Calculated properties

La3YO6 (P3m1), neutral O vacancy (site 5 of 6), 40-atom cell by HSE06@PBE => calculated widest gap near the Fermi level 3.909 eV, calculated gap between filled and empty levels 1.657 eV
CdAl4O7 (C2/c, monoclinic), mercury incorporated on the aluminum sublattice (site 2 of 2), doped with 12.5% mercury by GGA-PBEsol => calculated widest gap near the Fermi level 2.175 eV, calculated gap between filled and empty levels 0.206 eV
PbCdSSe (R3m, rhombohedral), neutral sulfur antisite on the selenium site, 28-atom simulation cell by HSE06@PBE => calculated widest gap near the Fermi level 1.317 eV, calculated gap between filled and empty levels 1.317 eV
Sr4Te3S (Pm-3m), Ba substituting for Sr (next to 6 Te), 1 in 16 by PW91 => calculated widest gap near the Fermi level 1.825 eV, calculated gap between filled and empty levels 1.825 eV
HfZrTi2O8 (I-4, tetragonal), neutral zirconium antisite on the titanium site (site 2 of 2), 24-atom simulation cell by GGA-PBE => calculated widest gap near the Fermi level 3.162 eV, calculated gap between filled and empty levels 3.162 eV
SiO2 (P1, triclinic) by r²SCAN => calculated widest gap near the Fermi level 6.528 eV, calculated gap between filled and empty levels 6.528 eV [experiment: SiO2 (amorphous): band gap = 8.9 eV (approximate)]
GeSi7 (P3m1, trigonal), tin incorporated on the germanium sublattice, 1 out of 4 by HSE06@PBE => calculated widest gap near the Fermi level 0.897 eV, calculated gap between filled and empty levels 0.897 eV
Si3GeO8 (C2), Al substituting for Si (site 1 of 2), 1 in 12 by PW91 => calculated widest gap near the Fermi level 4.784 eV, calculated gap between filled and empty levels 0.000 eV
Zn4SeS3 (P-43m, cubic), magnesium incorporated on the zinc sublattice, 1 out of 16 by HSE06@PBE => calculated widest gap near the Fermi level 3.071 eV, calculated gap between filled and empty levels 3.071 eV
Sc7InN8 (P2/m, monoclinic) by LDA (VWN) => calculated widest gap near the Fermi level 0.307 eV, calculated gap between filled and empty levels 0.307 eV
LiAlC2O6 (R-3, rhombohedral), nitrogen incorporated on the oxygen sublattice, 1 out of 24 by HSE06@PBE (remark: doubtful) => calculated widest gap near the Fermi level 3.374 eV
SiGe (P1, triclinic), neutral lithium interstitial defect, 32-atom simulation cell by GGA-PBE => calculated widest gap near the Fermi level 0.498 eV, calculated gap between filled and empty levels 0.000 eV [experiment: Si0.5Ge0.5 (alloy, amorphous): optical gap = 1.45 eV (film, hydrogenated a-Si,Ge:H, about 50 at.% Ge, glow discharge, Tauc plot)]